| Formula | Space group | Theory | Formation energy from the elements [eV atom⁻¹] | observed |
|---|---|---|---|---|
| half-Heusler TaRuSb | - | hybrid DFT (HSE06) | -0.61 | - |
| MnZn5In11AlSn6Sb24 | P1, No. 1 | DFT (r2SCAN) | -0.17 | - |
| Ga4AlN5 | I-4m2, No. 119 | DFT (r2SCAN) | -0.82 | - |
| Na2Y3AgTe6 | C2/m | r²SCAN+rVV10 | -1.38 | - |
| Hf2RuOs | Fm-3m, No. 225 | DFT (r2SCAN) | -0.82 | - |
| CHA-type SiO2 | - | r²SCAN+rVV10 | -3.00 | SiO2 (phase not stated): formation enthalpy -3.147 eV/atom (298 K) |
| Ga4Al2O9 | C2/m, No. 12 | hybrid DFT (HSE06) | -2.35 | - |
| Sc3Mn4Fe14In4Sn14 | Cmmm, No. 65 | DFT (r2SCAN) | -0.10 | - |
| BeGeSi5N8 | Pm, No. 6 | DFT (r2SCAN) | -0.99 | - |
| RbKCuTaSe4 | F222, No. 22 | r²SCAN+rVV10 | -1.10 | - |
| InSCl | R3m | HSE06+D3 | -0.97 | - |
| Sr2Pd6Si | Fm-3m | DFT (r2SCAN) | -0.70 | - |